r²SCAN+rVV10//rev-vdW-DF2 run on dissociation step *CCHCHCCHCC → *CCHCHC + *CHCC on the (110) facet of Mo (remark: the same calculation in rev-vdW-DF2 missed its lab check) finished: energy barrier for the surface reaction from the adsorbed initial state = 1.11 eV
rev-vdW-DF2 run on reaction TiCpCl3* → Ti(cyclo[CCHCHCHCH])Cl3* + H* on Si-terminated TiSi(210) (axes b < c < a) (remark: this method missed its lab check; the barrier may be too low, as DFT didn't follow the whole path) finished: energy barrier for the surface reaction from the adsorbed initial state = 1.13 eV, ETS relative to the gas-phase reactant = -0.95 eV